## CoCl2(10-14) with a single CoCl2 unit added, ligand transfer Cl* + Hhfac → hfac* + HCl, which hands hfac to the added Co atom (originally bonded to 4 Cl), A = 1.49 nm² per surface cell
r²SCAN+rVV10 results
q_TS(Co) of the reacting atom (Bader): 1.27 e
q_TS(Cl) of the reacting atom (Bader): -0.50 e
q_TS(H) of the reacting atom (Bader): 0.52 e